Computed values

At the HSE06 hybrid DFT level, ordered ZnS0.6Te0.4 (C2) (-1.5% uniaxial strain along [010]) shows a lowest Γ-point phonon frequency excluding acoustic modes (imaginary reported as negative) of 75.14 cm^-1. According to vdW-DF2, AgPdLu2 (P4/mmm) (+1.5% uniaxial strain along [110]) has a lowest Γ-point phonon frequency excluding acoustic modes (imaginary reported as negative) of 55.79 cm^-1. At the HSE06 hybrid DFT level, La2OCl (R-3m) shows a lowest Γ-point phonon frequency excluding acoustic modes (imaginary reported as negative) of 109.3 cm^-1. According to SevenNet-l3i5 (machine-learned potential), VZrCN (R-3m) has a lowest Γ-point phonon frequency excluding acoustic modes (imaginary reported as negative) of 95.28 cm^-1.